DFT results

In₆NP₄As in P3m1, neutral vacant phosphorus site (site 1 of 4), 36-atom cell
functional: r²SCAN
remark: doubtful
net spin magnetization integrated over the cell: 0.125 μ_B
maximum atom-resolved spin moment: 0.017 μ_B

CsRbLa2O4 in P-6m2, neutral Cs vacancy, 32-atom cell
functional: r2SCAN+D4
net spin magnetization integrated over the cell: 1 μ_B
maximum atom-resolved spin moment: 0.084 μ_B

TiCo₂P₂ in P3̄m1, iron atom occupying a cobalt lattice site, 8.33% Fe
functional: LDA
D(E) averaged from about 0.4 eV below to about 0.4 eV above EF: 0.765 states/eV per atom

Sc₂CF₂ in P3̄m1, isolated sheet, 2 layers
functional: vdW-DF3-opt1
calculated energy band gap: 0.95 eV

Zr₄IrGa in P4/mcc, neutral zirconium antisite on the iridium site, 24-atom cell, from the pure elements
functional: HSE06
remark: doubtful: it includes the strain energy of another functional's geometry
E_f: 3.54 eV

NiAg₂Cu₃Ir in Cm
functional: r²SCAN
average nearest-neighbor distance around Cu (CN = 12): 2.663 Å
average nearest-neighbor distance around Ir (CN = 12): 2.688 Å

LiIn₅S₄Se₄ in P4̄2m
functional: HSE06
mean atomic volume: 27.1 Å^3/atom

geikielite (MgTiO₃) in R3̄, tellurium atom occupying a titanium lattice site, 1 in 8
functional: r²SCAN
substitution energy: 8.53 eV

Nb₂GeO₆ in Cc, vanadium atom occupying a niobium lattice site (site 2 of 2), 1 in 8
functional: rev-vdW-DF2
calculated maximum gap around the Fermi energy: 1.514 eV
calculated energy of the lowest unoccupied state relative to the highest occupied state: 1.514 eV

ordered SnS₀.₇₅SeTe₀.₂₅ in Pm
functional: r2SCAN-L
calculated energy of the lowest unoccupied state relative to the highest occupied state: 0.000 eV

HfCuGe2 in P4/nmm
functional: HISS+SOC
D(E) averaged from about 0.2 eV below to about 0.2 eV above EF: 0.301 states/eV per atom

Ca₃FeN₃ in Cmcm, (001) facet, 7.4 Å film
functional: r²SCAN
remark: doubtful: it includes the strain energy of another functional's geometry
E_surf: 0.90 J/m²

TaW₂Mo in F4̄3m, neutral molybdenum antisite on the tungsten site (next to 4 Mo and 4 W), 32-atom cell
functional: r²SCAN
average displacement of first-nearest-neighbor atoms away from the defect site: -0.002 Å
displacement d_max of the most displaced host atom: 0.003 Å

LaNi6Ge4 in P-6m2, neutral N interstitial, 33-atom cell
functional: HISS
D(E) averaged from about 0.4 eV below to about 0.4 eV above EF: 0.370 states/eV per atom

Sr2TeH2 in I4/mmm, (100) surface, 6.2 Å film
functional: mBEEF
vacuum work function: 3.37 eV

FeAsSe in P2₁/c, (010) facet, 11.6 Å film
functional: HSE06
calculated direct band gap: 1.168 eV
measured: bulk FeAsSe (arsenopyrite type, P21/c): band gap = 0.6 eV (ceramic, thermal gap, from resistivity at 600-900 K, resistivity vs temperature)

Co4Ni5 in I4/mmm, (100) surface, 14.7 Å film
functional: SOGGA
vacuum work function: 4.58 eV

AcSbOSe₂ in P4/nmm
functional: LDA
lowest zone-center optical phonon frequency (negative if imaginary): -87.53 cm^-1

WRh₃ in P6₃/mmc, magnesium atom occupying a tungsten lattice site, 1 in 6
functional: r²SCAN
D(E) averaged from about 0.4 eV below to about 0.4 eV above EF: 0.678 states/eV per atom

ordered W₀.₂₅Mo₀.₇₅S₁.₅Te₀.₅ in Pm, neutral vacant tellurium site (next to 3 Mo), 24-atom cell
functional: evGW0@r2SCAN
calculated maximum gap around the Fermi energy: 0.589 eV
calculated energy of the lowest unoccupied state relative to the highest occupied state: 0.589 eV

V₂S₃ in R3̄c, (112̄0) facet, 5.6 Å film
functional: HSE06
remark: doubtful: a missing or small moment may come from starting with too little spin, or none
D(E) averaged from about 0.2 eV below to about 0.2 eV above EF: 0.373 states/eV per atom

La3FeAl3Si2 in P-62m, (10-10) surface, 6.1 Å film
functional: PET-OMat-S (machine-learned potential)
E_surf: 0.98 J/m²

MoIr, thin (110)-oriented layer, about 10 Å thick ({100} on the underlying cubic axes), with Rh for the outermost Ir
functional: vdW-DF-cx
calculated energy band gap: 0.00 eV

YAgS₂ in C2, (100) facet, 13.3 Å film
functional: LDA
valence band maximum below the vacuum level: 6.14 eV